Simulation summary

Task: estimate the r²SCAN result for ordered Ga₀.₂Al₀.₈As in I4̄, tetragonal.
Answer: static dielectric constant 10.8